Computed values

1. RbLi2As (Fm-3m): DFT (r2SCAN) formation energy per atom -0.5 eV/atom
2. BaMgCdSb2 (F222): hybrid DFT (HSE06) theoretical band gap 0.4 eV
3. Al$_{5}$AsSb$_{4}$ (R3m), at 1.5 GPa: DFT (PBEsol) cell volume per atom 27 Å³ per atom
4. Cs$_{2}$La$_{2}$SSe$_{3}$ (P3m1), -0.75% biaxial strain in the (0001) plane: rMS-RPBEl cell volume per atom 36 Å³ per atom